Calculated properties

Compound	Case	Functional	Result
4H-silicon carbide	chlorine–hydrogen complex (Cl_{C}–H_{i}), 4H polytype, charge 0, Cs symmetry, local vibrational mode: the 3rd highest of 3, a bend or wag of H across its bond to Si	DFT (r2SCAN)	harmonic frequency shift on replacing the defect's hydrogen with deuterium -363.5 cm⁻¹; harmonic H/D frequency ratio with the defect's H replaced by D 1.348
Si (silicon)	bismuth–carbon complex (Bi_{Si}–C_{i}), charge +1, Cs symmetry, local vibrational mode: the highest of 3	DFT (r2SCAN)	¹²C→¹³C isotope shift of the harmonic frequency for the defect's C atom -31.8 cm⁻¹